- Ta3Mo4 intermetallic, slab model of the (001) surface, parent-cubic {100} orientation, thickness of about 11 Å, with replacement of the outermost molybdenum by tungsten: HSE06 work function φ 4.15 eV
- Y2CuGa intermetallic (P4/mmm), (110) face, 7.3 Å thin film: r²SCAN+SOC work function φ 3.46 eV
- WPt3Ni, (010) film, about 14 Å thick (on the ordered crystal's own axes): HSE06 work function φ 5.25 eV
- Ba3Pd7In2 intermetallic (C2/m), (100) face, 9.4 Å thin film: HSE06 work function φ 3.19 eV
- RuIrPd intermetallic (P3m1), (11-20) face, 6.8 Å thin film: r2SCAN work function φ 4.64 eV
- niobium vanadium carbide Nb4V2C3, slab model of the (10-10) surface, thickness ≈ 9 Å, indexed as {11-20} in the underlying hexagonal cell: r2SCAN work function φ 3.38 eV
- Ir4PtAl5 intermetallic (P4/mmm), (110) face, 8.3 Å thin film: PBEsol work function φ 5.11 eV
- MgTiAuAg intermetallic (F-43m), (110) face, 9.1 Å thin film: PBEsol work function φ 4.15 eV
- FeRhPd (P4/nmm), (100) surface, 6.7 Å film: LDA work function φ 4.45 eV
- molybdenum ruthenium germanide MoRuGe4 (P2_1/m), (100) face, 18.9 Å thin film: PBEsol work function φ 4.61 eV
- Mn6Rh5Pd (Cmmm), (010) surface, 19.1 Å film: PBEsol work function φ 4.60 eV
- (110)-oriented Mn2Ag2AsS6 surface (C2/m), 10.1 Å thin film: LDA (remark: not the ground state) work function φ 4.93 eV
- LaNi2Zn5 intermetallic (Immm), (010) face, 7.2 Å thin film: PBEsol work function φ 3.96 eV
- CaYRh2 intermetallic (P4/mmm), (110) face, 9.5 Å thin film: PBEsol work function φ 3.38 eV
- MnNi2 (I41/amd), (001) surface, 10.8 Å film: LDA work function φ 4.89 eV
- La4Ag3Cu intermetallic (P4/mmm), (110) face, 10.5 Å thin film: HSE06 work function φ 2.85 eV
- Rh3Ga intermetallic (Pmmn), (100) face, 8.7 Å thin film: r²SCAN+SOC work function φ 4.82 eV
- CaMgPd intermetallic, slab model of the (100) surface, ca. 14 Å thick, outermost magnesium exchanged for cadmium: PBEsol work function φ 3.95 eV
- (010)-oriented Ti5WGe2Si2 surface (Cmmm), 8.7 Å thin film: r²SCAN+SOC work function φ 3.87 eV
- SrMg4Ga2 intermetallic (Cmmm), (100) face, 9.0 Å thin film: PBEsol work function φ 3.41 eV
- (0001)-oriented iron surface (R-3m), 13.5 Å thin film: r2SCAN work function φ 5.21 eV; vs experiment: Fe (phase not stated): work function = 4.5 eV (value at 0 K)
- FeRh2Pt intermetallic (I-4m2), (100) face, 5.7 Å thin film: vdW-DF-C09 work function φ 4.95 eV
- indium aluminum antimonide In2AlSb3 (Cm), (010) face, 8.6 Å thin film: HSE06 work function φ 4.36 eV
- LaYAgAl intermetallic (F-43m), (110) face, 7.8 Å thin film: HSE06 (remark: doubtful: the cell's symmetry or starting geometry may have kept it from a lower structure) work function φ 3.38 eV
- V2FePt6 intermetallic (P-62m), (10-10) face, 6.4 Å thin film: HSE06 (remark: not the ground state) work function φ 4.89 eV
- hafnium gallium nitride Hf2GaN (R3m), (11-20) face, 4.8 Å thin film: r2SCAN work function φ 3.58 eV
- hafnium nickel phosphide HfNi4P2 (P4_2/mnm), (001) face, 3.5 Å thin film: r2SCAN work function φ 4.60 eV
- Ti3Rh intermetallic (Cmcm), (001) face, 4.4 Å thin film: PBEsol work function φ 4.10 eV
- dysprosium monoselenide, slab model of the (001) surface, ~12 Å thick: PBEsol work function φ 2.65 eV
- IrCo8 (I4/mmm), (001) surface, 3.5 Å film: PBEsol work function φ 4.83 eV
- Pt5In, (010) film, about 12 Å thick: PBEsol work function φ 5.63 eV
- Ca2MgAg3 intermetallic (P-3m1), (10-10) face, 4.3 Å thin film: BEEF-vdW (remark: doubtful) work function φ 3.23 eV